DFT results

compound & case & functional & remark & Hf 4f7/2 core-level binding energy (CLBE, from the surface's pre-adsorption vacuum level, aligned to one measured peak) [eV] \\
\hline
bare amorphous HfO2 & surface Hf atom (bonded to 5 O, and to S of the adsorbate; 1.7 Å below the adsorbate-free surface's top heavy atom) beside reacted H2S (split into SH (on Hf) and H (on O)), coverage 0.84 per nm² & HSE06 ΔSCF on r²SCAN+rVV10 geometries & its lab check passed, but had no case like this; one small patch, and a learned potential made the glass; its calibration, in a metal, may not carry over; other products may be lower; less sure for a transition metal in a compound & 21.78 \\